DFT results

crystal	space group	functional	average volume per atom [Å³/atom]
tetragonal ordered Hf0.5Zr0.5TaV2Ge2	I4mm	PET-OMat-S (machine-learned potential)	16